First-principles data

crystal; space group; system; theory; mean electron effective mass [m_e]
monoclinic MgZn5O6; No. 8; (001) biaxial strain, ε = -3.6%; PBE; 0.18
CuAlTe2; -; freestanding sheet, uniaxial ΔL/L_0 = +6% along the in-plane direction orthogonal to a shortest lattice vector; PBEsol; 0.21
monoclinic Ag2H2OTe; No. 6; -; mBJ; 0.28
orthorhombic Sn5Ge3O8; No. 44; -; r2SCAN; 0.26